Simulation summary

Q: What does HSE give for the (10-11) surface plane of Ag2BaS2 [P-3m1] (Ag termination above S, from the bulk band edges)?
A: The CBM depth below vacuum is 2.8 eV.

Q: What does HSE give for a random substitutional alloy of GexSn1−xSe (x = 0.75) [Pnma]?
A: The calculated Eg (with SOC) is 1.32 eV, the calculated minimum direct band gap is 1.44 eV and the calculated bandgap bowing coefficient b is 0.17 eV.

Q: What does r²SCAN give for the (10-11) surface of BaCu2SnS4 [P3121] (ending in half a plane of Ba over S)?
A: The surface energy is 0.6 J/m².

Task: estimate the r²SCAN result for the (101) surface of CaNi2P2 [I4/mmm] (ending in P over Ni).
Answer: work function 4.8 eV

Task: estimate the r²SCAN result for a pair of Nb_Os and Os_Nb antisite defects in OsNb2B2 [P4/mnc] (charge: 0).
Answer: site-exchange energy for two neighboring atoms 2.07 eV

Q: What does r2SCAN+rVV10 with HSE06 band edges give for a Cd-on-Zn antisite in Zn2CdMgSe4 [I-42m] (at the chemical potential limit most favorable to the defect)?
A: The E_form (EF at midgap) is -0.01 eV.

Q: What does r2SCAN+rVV10 give for the (010) surface of SnGeTe2 [Pm] (ending in half a plane of GeTe over SnTe)?
A: The outward relaxation of surface Ge atoms relative to the slab center is -0.49 Å and the outward relaxation of surface Te atoms relative to the slab center is 0.05 Å.

Task: estimate the r2SCAN+rVV10 result for Nb3TeICl6 [P3m1].
Answer: ΔE_hull 8 meV/atom, atomization energy per atom 4.34 eV per atom, ρ_calc 4.36 g/cm3 and formation energy with SOC -1.410 eV per atom

Q: What does r²SCAN give for the (110) surface plane of Al18Ti2Mg3 [Fd-3m] (1.5 Al (out of 5 Al) termination above half a plane of MgTi, 2 Al, 3.5 Al (out of 5 Al) and Mg2TiAl4)?
A: The outward relaxation of surface Al atoms relative to the slab center is -0.26 Å.

Task: estimate the HSE result for Sn replacing Te in TeO2 [Fdd2] (remark: further charges may be stable).
Answer: trap level Et − Ev (0/−2) 2.47 eV and trap depth Ec − Et (0/−2) 1.93 eV

Task: estimate the r2SCAN+rVV10 with HSE06 band edges result for Co replacing Mg in BiMgBaF [P4/nmm].
Answer: 300 K emission peak width (FWHM) for capture of a CBM electron by the 0 charge state 0.32 eV

Task: estimate the r2SCAN on a learned potential's paths result for S interstitial migration in Hf2S [P6_3/mmc] (path: the easiest).
Answer: E_mig 2.08 eV

Task: estimate the r²SCAN result for the (11-20) surface plane of CuGd3SiS7 [P6_3] (Gd (out of GdS) termination above Gd, S (out of GdS) and S).
Answer: surface energy 1.0 J/m²

Task: estimate the r2SCAN+rVV10 with HSE06 band edges result for La on Ca's site in SrCaTeSe [R3m] (in the growth that favours it most).
Answer: defect formation energy of the +1 charge state for EF at the valence band edge -1.73 eV and defect formation energy of the 0 charge state for EF at the valence band edge 0.64 eV

Q: What does r2SCAN+rVV10 give for the (-211) surface plane of In4Cu3AgTe8 [P1] (2 Te termination above AgCu3In4Te4, from the bulk band edges)?
A: The valence band maximum below the vacuum level is 4.9 eV.

Task: estimate the r²SCAN result for the (10-11) surface plane of In2CaP2 [P6_3/mmc] (half a plane of CaIn2 termination above In).
Answer: isotropic surface stress f (tensile positive) -0.1 N/m

Q: What does r2SCAN with HSE06 band edges give for Si replacing Ga in GaCdPS [R3m] (at the chemical potential limit most favorable to the defect)?
A: The defect formation energy of the +1 charge state for EF at the valence band edge is -1.05 eV, the defect formation energy of the 0 charge state for EF at the valence band edge is 1.06 eV and the defect formation energy of the -1 charge state for EF at the valence band edge is 3.89 eV.

Task: estimate the r2SCAN+rVV10 with HSE06 band edges result for interstitial H in CaLaAgTe3 [P21/m] (remark: further charges may be stable).
Answer: trap level Et − Ev (+1/−1) 0.79 eV and trap depth Ec − Et (+1/−1) 0.47 eV

Q: What does HSE give for an As-on-Ga antisite neighboring C replacing As in ZB GaAs?
A: The net magnetic moment of the defect with charge +1 is 0 μ_B, the net magnetic moment of the defect with charge 0 is 1 μ_B and the net magnetic moment of the defect with charge -1 is 0 μ_B.

Q: What does r²SCAN give for the (010) surface of LaZn2Al [Cmcm] (ending in La over 2 Zn)?
A: The outward relaxation of surface La atoms relative to the slab center is 0.03 Å.

Q: What does r²SCAN give for a pair of Pt_Si and Si_Pt antisite defects in Pt3Sc2Si2 [Pbam] (charge: 0)?
A: The site-exchange energy for two neighboring atoms is 2.41 eV.

Task: estimate the r²SCAN result for the (01-12) surface plane of SrTiB2O6 [R-3] (half a plane of O termination above B, O, half a plane of O and SrTi).
Answer: filled surface-state level above Ev 0.11 eV and isotropic surface stress f (tensile positive) 0.7 N/m

Task: estimate the r2SCAN with HSE06 band edges result for Ru replacing Ga in wurtzite GaN [P6_3mc] (remark: further charges may be stable).
Answer: trap level Et − Ev (+3/+2) 0.14 eV, trap depth Ec − Et (+3/+2) 3.06 eV, trap level Et − Ev (+2/+1) 0.70 eV, trap depth Ec − Et (+2/+1) 2.50 eV, trap level Et − Ev (+1/0) 2.34 eV and trap depth Ec − Et (+1/0) 0.85 eV

Task: estimate the r2SCAN+rVV10 with HSE06 band edges result for Mg replacing Ga in GaTeCl [Pnnm] (remark: further charges may be stable).
Answer: unpaired electron number in the q = 0 state 1 and unpaired electron number in the q = -1 state 0.00

Task: estimate the r2SCAN with HSE06 band edges result for Li replacing Sr in Sr6CaZrB6O18 [R-3] (remark: further charges may be stable).
Answer: unpaired electron number in the q = 0 state 1 and unpaired electron number in the q = -1 state 0.00

Task: estimate the r2SCAN with HSE06 band edges result for the La vacancy in orthorhombic InLaO3 (remark: further charges may be stable).
Answer: unpaired electron number in the q = +1 state 0.00, unpaired electron number in the q = -2 state 1 and unpaired electron number in the q = -3 state 0.00

Q: What does r2SCAN+rVV10 give for the (001) surface plane of MgPSeS2 [C2/m] (Se termination above 2 S, from the bulk band edges)?
A: The CBM depth below vacuum is 3.8 eV.

Q: What does r2SCAN with HSE06 band edges give for Ni replacing Be in Be2TeSe [I-42d] (at the chemical potential limit most favorable to the defect)?
A: The E_form (EF at midgap) is 0.88 eV.

Q: What does r2SCAN+rVV10 with HSE06 band edges give for S replacing P in CaSr2P2 [Ibam] (at the chemical potential limit most favorable to the defect) (remark: further charges may be stable)?
A: The E_form (EF at midgap) is 0.54 eV.

Q: What does r²SCAN give for the (01-12) surface plane of RuLiF6 [R-3] (F termination above 2 F)?
A: The calculated surface electronic gap is 2.00 eV.

Q: What does r²SCAN give for an isolated Sn impurity in In2IrLa [Cmcm] (remark: it replaces In)?
A: The ΔH_soln (at solute saturation) is 0.22 eV and the volume change ΔV is 0.2 Å³ per solute atom.

Task: estimate the r²SCAN result for the (010) surface plane of RhCuSr3O6 [C2/c] (Sr2O2 termination above Sr).
Answer: site-projected magnetic moment of the outermost Cu atoms 0.65 μ_B and site-projected magnetic moment of the outermost Rh atoms 0.45 μ_B